DFT results

silver bismuth sulfide (R-3m) by r2SCAN => bulk modulus 68 GPa
VMoCr₂Ge (R3m) by r2SCAN => bulk modulus 163 GPa
Sr₂NiIrO₆ (I4/m) by r2SCAN => theoretical density 7.18 g/cm3, cohesive energy 5.17 eV per atom
chalcopyrite zinc silicon phosphide (I-42d) by DD-RSH-CAM with spin-orbit coupling => calculated bandgap 2.00 eV; vs expt.: band gap 2.1 eV (chalcopyrite)
strontium digermanide (I4₁/amd) by r2SCAN => formation energy -0.54 eV per atom
PtTe (R-3m) by r²SCAN+D4 => theoretical density 11.63 g/cm3, decomposition energy ΔEd (compound minus competing phases) -6 meV per atom, electronic DOS g(EF) 0.44 per eV per atom
Th₂FeOs₃ (P6₃/mmc) by r2SCAN => atomic volume 18.7 A^3/atom
Hg₂GeTe₄ (I-4) by r²SCAN+rVV10 => atomic volume 32.6 A^3/atom
Sr₇V₂O₁₁ (I4/mmm) by r²SCAN+U (remark: the magnetic order is undecided) => site magnetic moment (max.) 0.80 Bohr magnetons, energy of the lowest non-ferromagnetic order relative to the ferromagnetic state -3 meV per magnetic atom
CsKTa₂Se₆ (Cm), element: K by PBEsol, harmonic => PBEsol frequency of the lowest zone-center optical mode (imaginary given as negative) -23 cm⁻¹, PBEsol maximum zone-center phonon frequency without the nonanalytic term 262 cm⁻¹, lowest phonon frequency at cell-doubling q-points (PBEsol, negative if imaginary) -20 cm⁻¹, PBEsol minimum phonon frequency ω_min (negative if imaginary, otherwise set to 0) -23 cm⁻¹, ω_max (PBEsol phonons) 262 cm⁻¹
Ta4VN5 (P-6m2) by r2SCAN => modulus of elasticity in shear 254 GPa, Young modulus 615 GPa
Ba₂Mn₃As₃F (P4/nmm) by r²SCAN+rVV10 => site magnetic moment (max.) 3.94 Bohr magnetons, μ0M 0.00 T, energy of the lowest non-ferromagnetic order relative to the ferromagnetic state -448 meV per magnetic atom